{"formula": "atomic H adsorbate on the Si termination of NbSi₂(101̄2) after preadsorption of Cl to an areal density of 3.9 atoms/nm²", "case": "in-plane cell area 1.53 nm²", "xc": "RPBE//rev-vdW-DF2", "remark": "the same calculation in rev-vdW-DF2 missed its lab check on clean surfaces", "formation energy referenced to gas-phase H₂ [eV]": -0.16, "adsorption energy relative to that on the clean surface (positive = destabilized) [eV]": 0.15}
{"formula": "polar orthorhombic (Pca21) ZrO2 with Sn on 6.25% of the cation sites", "case": "clamped to the polar phase's (111) plane at -2% biaxial strain, in its own lowest orientation, one quasi-random Zr30Sn2O64 cell", "xc": "r²SCAN", "remark": "not checked against measurements", "calculated bandgap (counting any defect levels) [eV]": 4.25}
{"formula": "alpha-quartz SiO₂", "case": "(Sn_Si + S_O) complex, defect charge +1, electron spin 1/2, point symmetry ~C1", "xc": "r2SCAN on HSE06 geometries", "sum of O atomic spin populations [electrons]": 0.21, "sum of S atomic spin populations [electrons]": 0.80, "sum of Si atomic spin populations [electrons]": -0.01, "sum of Sn atomic spin populations [electrons]": -0.01}
{"formula": "otherwise bare Si(001)-(2×1) strained +3.0% in plane", "case": "reaction SiH3* → SiH2* + H* (decomposition of an adsorbed fragment; the group's H moves to a surface Si atom that is two bonds from its site) at the two atoms of one dimer (Si-SiH3 and Si-H), A = 2.51 nm² per surface cell", "xc": "rev-vdW-DF2//r2SCAN+rVV10", "remark": "not checked against measurements; a bare dimer is flat rather than buckled in some state; its electronic state is in doubt; on this stretched face a flat dimer may be lower", "reaction energy, E(products) − E(reactants) [eV]": 0.72}
{"formula": "Si–H bond cleavage in Si(SiH₃)₃-H (Si cluster model) by H2O in aqueous solution", "case": "no-adduct direct mechanism, +1 explicit H2O, neat water", "xc": "ωB97M-V/C-PCM//B3LYP-D4", "remark": "this method missed its lab check; the change with temperature is unreliable", "common logarithm of the transition-state theory (TST) rate per bond per second in pure water at 80 °C": -14.8, "common logarithm of the transition-state theory (TST) rate per bond per second in pure water at 160 °C": -11.0}
{"formula": "bilayer of GaSe-type Ga2SSe (Se-Ga-Ga-S from the bottom) on GaS in AbbA CaaC stacking", "case": "anion positions in capital letters, lowest plane first, strained to remove the lattice mismatch", "xc": "HSE06-D3(BJ) on r2SCAN+rVV10 geometries", "remark": "not checked against measurements", "dipole potential step (upper vacuum relative to lower vacuum) [mV]": -199.1}
{"formula": "isolated slab with 6 metal-atom layers built from bulk ferroelectric Pca21 ZrO₂ in the (001) orientation", "case": "polar axis along c, 1×2 supercell (53 Å²) with 2 OH⁻ adsorbed on the positive surface and 2 H⁺ on the negative surface, 1 Ca substituting for Zr and 1 oxygen vacancy, dopants in the outermost cation layer of the negative polar surface", "xc": "one-shot HSE06 on r2SCAN+rVV10 orbitals and geometries", "remark": "not checked against measurements; includes a lasting rearrangement of the host", "solution energy per Ca from rock-salt (B1) CaO, precipitating monoclinic ZrO₂ [eV per Ca]": -0.927}
{"formula": "(110)Si/SiO₂ structure", "case": "Si atom (bonded to 4 Si at 2.34 to 2.36 Å; 3.8 Å from the defect's centre; 6.5 Å into the Si from the other interface) at a Si vacancy (charge -1; spin moment 1 μB; 8.6 Å into the Si from the interface) in a stack", "xc": "HSE06 ΔSCF", "remark": "atoms' shifts narrowly missed their lab check; one small model of the interface; the mean of any spin-split line; the frozen core made Si's shifts 12% too large in test molecules", "Si 2p core-level shift relative to the mean binding energy inside defect-free Si [eV]": -0.45}
{"formula": "amorphous In-Ga oxide (In:Ga = 1:5)", "case": "O atom (bonded to 2 Ga; to 3 Ga without the defect; 1.44 Å from the defect) at interstitial H (charge +1; as a hydroxyl; nearest metals Ga at 2.3 Å, Ga at 2.6 Å, Ga at 2.8 Å, Ga at 2.8 Å and Ga at 2.8 Å)", "xc": "r²SCAN", "remark": "not checked against measurements; a learned potential made the glass; without the cell's charged background, about 0.2 eV higher per unit of positive charge; with the core hole its sign may differ", "initial-state ΔBE(O 1s) vs. the O mean in the defect-free film [eV]": 0.23, "ΔE_B(O 1s, initial state) with respect to the same site in the defect-free cell [eV]": 0.15}
{"formula": "WN", "sg": "Pm3̄m, cubic", "case": "Rh_N", "xc": "PBEsol on r2SCAN geometries", "remark": "not checked against measurements", "heat of solution of rhodium (references: bulk Rh, N₂) [eV]": 3.82}
{"formula": "IrSi", "sg": "Pnma, orthorhombic", "case": "one added atom of gallium, on a Si site, having kicked out the Si atom", "xc": "r²SCAN", "partial charge on gallium from Bader analysis [e]": 0.63, "local magnetic moment on Ga [μB]": 0, "V_rel [Å^3]": 15.8, "shortest gallium-silicon distance [Å]": 2.37, "shortest gallium-iridium distance [Å]": 2.43}
{"formula": "sapphire (Al₂O₃)", "case": "(Hf_Al + Ga_Al) complex, charge state -1", "xc": "r²SCAN", "remark": "such values missed their lab check", "initial-state O 1s core-level binding-energy shift relative to the perfect crystal, averaged over 3 atoms 1.9 Å from the defect center [eV]": -1.29, "initial-state O 1s core-level binding-energy shift relative to the perfect crystal, averaged over 3 atoms 2.7 Å from the defect center [eV]": -0.38, "initial-state O 1s core-level binding-energy shift relative to the perfect crystal, averaged over 3 atoms 3.1 Å from the defect center [eV]": -0.62}
{"formula": "interstitial C near the interface of amorphous Al2O3 on amorphous InGaZn4O7", "case": "5.7 Å into the amorphous InGaZn4O7 from interface 2, bonded to 3 O at charge +4, bonded to 1 In + 2 O at charge +2", "xc": "HSE06", "remark": "one site in one model", "spin-only total magnetic moment of the supercell, charge state +2 [μB]": 0.00, "shortest bond distance from the C atom, to a neighbouring O, charge state +2 [Å]": 1.273, "intrinsic atomic orbital (IAO) partial charge of C in charge state +2 [e]": 0.28}
{"formula": "an O vacancy with added H near the interface of Si4O5N2 on Si(001)", "case": "4.7 Å into the amorphous Si4O5N2 from interface 1", "xc": "HSE06", "remark": "one site in one model; the defect moves or rebonds away from this site; its rebonding leaves an atom further out short of a bond; not checked against measurements", "binding energy of H referenced to interstitial H (4.3 Å into the amorphous Si₄O₅N₂), Fermi energy at the VBM of Si, positive = bound [eV]": 1.49}
{"formula": "the reaction CH2CHCH(CH2)O* + O* → CH2CCH(CH2)O* + OH* on Rh(100)", "xc": "harmonic transition-state theory on rev-vdW-DF2", "remark": "this method missed its lab check on barriers", "log10(k_f/s⁻¹) at 200 °C, per site at unit coverages": 0.7, "log10(k_f/s⁻¹) at 300 °C, per site at unit coverages": 2.8, "log10(k_f/s⁻¹) at 400 °C, per site at unit coverages": 4.3, "log10 of the reverse rate coefficient in s⁻¹ per surface site at 300 °C, for unit coverages of the reacting species": 3.9}
{"formula": "clean NiSi(010) (Pnma setting, b the shortest axis)", "case": "surface Ni atom (bonded to 5 Si, and to 2 C of the adsorbate; 0.1 Å above the adsorbate-free surface's top heavy atom) beside reacted Pt(MeCp)Me3 (split into C2H6Pt (on Ni and Si), C6H7 (on Ni and Si) and CH3 (on Si)), 0.89 nm⁻² coverage", "xc": "r2SCAN on r2SCAN+rVV10 geometries", "remark": "the thin slab distorts; the surface is metastable, as it has a lower form; other products may be lower", "Bader effective charge of nickel in the ground state [e]": -0.06, "Ni Bader charge (core-hole state, incl. hole charge) [e]": 0.21}
{"formula": "reaction Ru(Me-amd)2(CO)2* + H* → Ru(Me-amd)(CO)2* + HMe-amd* on Ru(0001) precovered with 5.0 H per nm²", "case": "1.59 nm² cell, HMe-amd: N,N'-dimethylacetamidine, Me-amd: N,N'-dimethylacetamidinate", "xc": "RPBE//rev-vdW-DF2", "remark": "the barrier may be far too high, as the path may not begin at the reactant's lowest pose; the saddle has no imaginary mode on a rigid slab; the search may have missed a lower arrangement of the layer; the barrier may be too low, as DFT didn't follow the whole path; DFT didn't follow the whole path", "activation energy E_a (reference: reactants adsorbed separately) [eV]": 0.93}
{"formula": "t-ZrO₂ (101) slab in vacuum (P42/nmc, 6 cation layers)", "case": "bare surfaces, dopants in the topmost cation plane, 1 La_Zr and 1 F_O per 45 Å² cell, indexing cell 3.6 × 3.6 × 5.2 Å", "xc": "PBEsol on r2SCAN+rVV10 geometries", "remark": "the same calculation in r2SCAN+rVV10 missed its lab check", "seg. energy w.r.t. mid-film (negative means favorable) [eV per La]": -1.945}
{"formula": "the gas-phase protolysis TaBr5 + CH3CH2OH → Ta(CH3CH2O)Br4 + HBr", "xc": "ωB97M-V//ωB97X-D3(BJ)", "remark": "this method missed its lab check on transition metals' reaction enthalpies", "enthalpy change of the reaction at 298 K [kJ mol⁻¹]": -50.8, "free enthalpy of reaction Δ_rG at 100 °C and 1 bar [kJ mol⁻¹]": -47.8, "free enthalpy of reaction Δ_rG at 200 °C and 1 bar [kJ mol⁻¹]": -46.4, "free enthalpy of reaction Δ_rG at 300 °C and 1 bar [kJ mol⁻¹]": -45.0, "free enthalpy of reaction Δ_rG at 400 °C and 1 bar [kJ mol⁻¹]": -43.7}
{"formula": "amorphous InGaZnO4 with 6.9 OH per nm²", "case": "band of the bend of OH bonded to two Zn (the lower in wavenumber of 2 such; one mode per cell) at the reacting site after the step O-H* + O-ZnEt* → (O)2Zn* + C2H6 (earlier: ZnEt2 binds at O-H and loses Et as C2H6), 1.2 nm² cell", "xc": "rev-vdW-DF2", "remark": "such values missed their lab check in r2SCAN+rVV10; one small patch, and a learned potential made the glass; the product may have lower forms; less sure, as it couples to atoms that were held", "harmonic frequency [cm^-1]": 731}
{"formula": "2H-WSe₂", "case": "(N_Se + N_Se) complex, 2H polytype, at the measured lattice, charge 0, Cs symmetry, local vibrational mode: the highest of 8, shared by the defect's N and N", "xc": "r²SCAN", "harmonic vibrational frequency [cm^-1]": 606, "harmonic frequency with ¹⁵N substituted for ¹⁴N at both N atoms of the defect [cm^-1]": 586}
{"formula": "non-crystalline Ga-Zn oxide of metal composition Ga:Zn = 1:5", "case": "Zn atom (bonded to 5 O; 3.52 Å from the defect) at interstitial H (charge +1; as a hydroxyl; nearest metals Zn at 2.4 Å, Zn at 2.5 Å, Zn at 2.6 Å, Zn at 2.8 Å and Zn at 2.8 Å)", "xc": "LAK on r2SCAN geometries", "remark": "such values missed their lab check; a learned potential made the glass", "⁶⁷Zn quadrupole coupling constant (C_Q) [MHz]": -11.9}
{"formula": "Au at the Σ13 (510)[001] symmetric tilt grain boundary in bcc Mo", "case": "substituting for Mo 3.0 Å from the boundary plane, one solute atom per 0.76 nm²", "xc": "r²SCAN", "remark": "this method missed its lab check", "E_seg vs. substitutional solute in bulk Mo (E_seg < 0: segregation favored) [eV]": -0.27}
{"formula": "V₂AlC", "sg": "P6₃/mmc, hexagonal", "case": "interstitial Nb diffusion", "xc": "r²SCAN", "remark": "not checked against measurements", "activation energy for migration within the (001) plane [eV]": 1.54, "upper bound on the 3D migration barrier [eV]": 4.96, "formation energy of the highest transition state for Nb migration, referenced to bulk Nb [eV]": 5.75}